Computed values

| Formula | Space group | Theory | Remark | Result | measured |
|---|---|---|---|---|---|
| V₂WO₆ | P4₂/mnm | HSE06 hybrid DFT | - | clamped-ion dielectric permittivity ε(∞) 6.14; index of refraction 2.48; double refraction 0.018; reflectance in the transparent region below the gap 0.180; electronic polarizability volume 14.5 Å³ per formula unit | - |
| Cs₂AgTaS₄ | Fddd | HSE06 hybrid DFT | - | clamped-ion dielectric permittivity ε(∞) 3.69; index of refraction 1.92; double refraction 0.228; reflectance in the transparent region below the gap 0.100; electronic polarizability volume 28.7 Å³ per formula unit | - |
| Co(N₂H₅)₂(SO₄)₂ | P1̄ | r²SCAN+U+rVV10 and HSE06 | - | clamped-ion dielectric permittivity ε(∞) 2.58; ionic part of the relative permittivity 3.36; index of refraction 1.60; double refraction 0.031; reflectance in the transparent region below the gap 0.054; electronic polarizability volume 17.2 Å³ per formula unit | - |
| Ag₃CuF₆ | P2₁/c | r²SCAN and HSE06 | - | clamped-ion dielectric permittivity ε(∞) 5.20; ionic part of the relative permittivity 4.99; index of refraction 2.28; double refraction 0.167; reflectance in the transparent region below the gap 0.152; electronic polarizability volume 18.7 Å³ per formula unit | - |
| cubic PbTiO₃ | - | r2SCAN meta-GGA | has imaginary modes | clamped-ion dielectric permittivity ε(∞) 7.59; index of refraction 2.75; double refraction 0.000; reflectance in the transparent region below the gap 0.218; electronic polarizability volume 9.99 Å³ per formula unit; wavenumber of the highest-lying longitudinal polar phonon 672 1/cm | PbTiO3 (P4mm): electronic permittivity = 6.25, refractive index = 2.668 (ceramic, at 633 nm) |
| YWO₄ | C2 | HSE06 hybrid DFT | - | clamped-ion dielectric permittivity ε(∞) 5.98; index of refraction 2.45; double refraction 0.355; reflectance in the transparent region below the gap 0.176; electronic polarizability volume 10.9 Å³ per formula unit | - |
| Cu₄ZrSe₄ | I4̄2m | r2SCAN meta-GGA | - | clamped-ion dielectric permittivity ε(∞) 8.63; ionic part of the relative permittivity 1.06; index of refraction 2.94; double refraction 0.014; reflectance in the transparent region below the gap 0.242; electronic polarizability volume 32.1 Å³ per formula unit | - |
| SrCoAsO₆ | P312 | HSE06 hybrid DFT | - | clamped-ion dielectric permittivity ε(∞) 5.23; index of refraction 2.29; double refraction 0.641; reflectance in the transparent region below the gap 0.153; electronic polarizability volume 15.6 Å³ per formula unit | - |